compound  case  functional  remark  rate of uptake on bare silicon normalised to that on Si2N2O (log10 of the ratio, 400 °C)  rate of uptake on bare silicon normalised to that on Si2N2O (log10 of the ratio, 500 °C)  rate of uptake on bare silicon normalised to that on Si2N2O (log10 of the ratio, 600 °C)
bare Si(100), with buckled dimers (p(2×2)) versus amorphous Si2N2O with 1.7 NH2, 3.4 OH and 3.4 NH per nm²  initial uptake of SiH3Cl with no inhibitor, precursor pressure of 10 Pa  transition-state theory on optB88-vdW//r2SCAN+rVV10 (no better than guessing on published processes)  r2SCAN+rVV10 missed its lab check on sticking probabilities; first steps on ideal surfaces, not a film's selectivity; one patch of a glass that a learned potential made; the slab has a lower form; this approach missed its lab check on selectivity  4.1  3.5  2.4